Within r2SCAN, Br at the As position in GaAs (charge +2) is found to have a distance from Br to Ga (the 4 nearest Ga) of 2.79 Å and a stretching force constant between Br and Ga (the 4 nearest Ga) of 0.1 eV/Å².